Computed values

When a neutral Zr-site vacancy in PtS₃TeZr (P3m1, No. 156) (24-atom host supercell, chemical potentials taken from the elemental phases) is calculated with PET-OMat-S (machine-learned potential) (remark: doubtful: it includes the strain energy of another functional's geometry), the defect formation energy is 7.0 eV.
When a neutral Au-site vacancy in AlAuHf (P6̄m2, No. 187) (36-atom host supercell, chemical potentials taken from the elemental phases) is calculated with HSE06 hybrid DFT (remark: doubtful: it includes the strain energy of another functional's geometry), the defect formation energy is 2.7 eV.
When a neutral N self-interstitial in Ga₆InN₇ (R3, No. 146) (28-atom host supercell, chemical potentials taken from the elemental phases) is calculated with HSE06 hybrid DFT (remark: doubtful: it includes the strain energy of another functional's geometry), the defect formation energy is 4.4 eV.
We ran optPBE-vdW on a neutral Ti-site vacancy (8-fold site) in B₂Co₅Ti₃ (P4/mbm, No. 127) (40-atom host supercell, chemical potentials taken from the elemental phases) (remark: doubtful: it includes the strain energy of another functional's geometry) and found that its defect formation energy is 2.6 eV.
When a neutral Se-site vacancy (site 1 of 2) in ordered WS₀.₅SeTe₀.₅ (P3m1, No. 156) (24-atom host supercell, chemical potentials taken from the elemental phases) is calculated with DFT-LDA (remark: doubtful: it includes the strain energy of another functional's geometry), the defect formation energy is 3.3 eV.
We ran rMS-RPBEl on a neutral C interstitial in AgCuIrMg₃Y₃ (P3, No. 143) (27-atom host supercell, chemical potentials taken from the elemental phases) (remark: doubtful: it includes the strain energy of another functional's geometry) and found that its defect formation energy is 0.7 eV.
We ran DFT (PBEsol) on a neutral Se vacancy in Y6C3Se2 (C2/m) (33-atom cell, from the pure elements) and found that its defect formation energy is 4.2 eV.
We ran r2SCAN meta-GGA on a neutral Al-on-P antisite (next to 4 Ga) in ordered Ga₀.₇₅Al₀.₂₅P₀.₇₅Sb₀.₂₅ (Amm2, No. 38) (32-atom host supercell, chemical potentials taken from the elemental phases) and found that its defect formation energy is 2.4 eV.
When a neutral Ag-on-Ga antisite in AgCu₂GaS₄ (Pmn2₁, No. 31) (32-atom host supercell, chemical potentials taken from the elemental phases) is calculated with PET-MAD-S 1.6 (machine-learned potential), the defect formation energy is 2.6 eV.
When a neutral H vacancy in KH2CoPO5 (Pmn21) (40-atom cell, from the pure elements) is calculated with r2SCAN+rVV10 (remark: doubtful: it includes the strain energy of another functional's geometry), the defect formation energy is 1.7 eV.
We ran MACE-MPA-0 (machine-learned potential) on a neutral As-on-Be antisite in ordered Na₀.₅Li₀.₅BeAs (P3̄m1, No. 164) (54-atom host supercell, chemical potentials taken from the elemental phases) and found that its defect formation energy is 1.5 eV.
When a neutral V vacancy in TiV2Si6 (C222) (36-atom cell, from the pure elements) is calculated with WC (remark: doubtful: it includes the strain energy of another functional's geometry), the defect formation energy is 3.6 eV.